DFT results

Crystal, Case, Method, Remark, Result
N2 adsorbed on Ru(0001) already carrying 9.8 NH adsorbates per square nanometre, 1.02 nm² surface supercell, rev-vdW-DF2, "the layer rearranges into a higher form than its reference, and a lower one may exist", net Bader charge of the adsorbate -0.35 e; adsorbate-induced work function change 0.35 eV; ω_max of the adsorbate (harmonic) 2055 1/cm
Mo(CH3C(O)CHC(CH2)O)(acac) adsorbed on Mo(321), acac: acetylacetonate, rev-vdW-DF2, -, net Bader charge of the adsorbate -2.59 e; ΔΦ (after minus before adsorption) at one adsorbate per 1.67 nm² -0.63 eV; ω_max of the adsorbate (harmonic) 3078 1/cm